Computed values

We ran DFT (r2SCAN) on TbAlH6 (R-3) and found that its enthalpy of formation is -0.4 eV/atom. When the Ti3GaC4 (211) surface (Pm-3m) is calculated with DFT (r2SCAN), the surface energy is 1.8 J/m^2. When the ScTi3N4 (201) surface (Cmmm) is calculated with DFT (r2SCAN), the work function Φ is 2.5 eV. We ran r2SCAN with independent particles and HSE06's gap, at long wavelengths on InAl2N3 (Cmc2_1) and found that its independent-particle birefringence Δn in the long-wavelength limit is 0.027 and its static refractive index in the independent-particle approximation is 2.15. When Sr2NiIr2 (Immm) is calculated with DFT (r2SCAN), the density is 9.41 g/cm³, the E_compound − E_competing phases is 30 meV/atom, the cohesive energy is 4.76 eV/atom and the DOS at the Fermi level is 0.43 per eV per atom. When laurionite-type lead hydroxyiodide is calculated with hybrid DFT (HSE06), the calculated VBM–CBM gap is 3.7 eV. When ZnCN2 (zinc cyanamide) (I-42d) is calculated with DFT (r2SCAN), the lattice contribution to the thermal conductivity at 300 K, maximized over direction (Boltzmann equation, r2SCAN functional) is 7.11 W/(m K). We ran HSE06 with spin-orbit coupling where it matters, at 300 K on alpha-AgSbS2 (C2/c) and found that its HSE06 density-of-states hole mass mdh is 2.50 m_0. When Tl2Ti2O7 (C2/m) is calculated with G0W0 with the Bethe-Salpeter equation (from r2SCAN), the calculated optical bandgap at the G0W0/BSE level is 2.96 eV, the G0W0-BSE energy of the first direct exciton is 3.03 eV and the calculated Eb of the optical-gap exciton is 0.26 eV. When MgSO4 (Cmcm) (temperature: 300) is calculated with r2SCAN+U+rVV10, the r²SCAN+U Boltzmann transport lattice thermal conductivity κ_lat along [001] at 300 K is 8.58 W/(m K). We ran MPB, on r2SCAN with the gap of HSE06 on LiSiON (Pca21) and found that its minimum waveguide pitch (two guides, λ = 532 nm) is 1350 nm. We ran DFT (r2SCAN) on defect chalcopyrite HgIn2Te4 and found that its enthalpy of formation is -0.4 eV/atom. When RbSc(SeO3)2 (R-3m) is calculated with DFT (r2SCAN), the magnetization M is 0.0 μB/atom. We ran Meep, on r2SCAN on full-Heusler Ni2MnGe and found that its extinction ratio of the wire grid at 365 nm is 33.7 dB and its 365 nm transmittance as a wire-grid polarizer is 64 %. We ran r2SCAN+U on Ca2Co(SO3)3 (P-1) (remark: the magnetic order is undecided) and found that its largest site-resolved magnetic moment is 2.61 μB, its spontaneous magnetization is 0.18 T and its energy advantage of parallel spin alignment over the best alternative arrangement is -1 meV per magnetic atom. We ran DFT (r2SCAN) on HfTi3N4 (Pm-3m) and found that its enthalpy of formation is -1.9 eV/atom.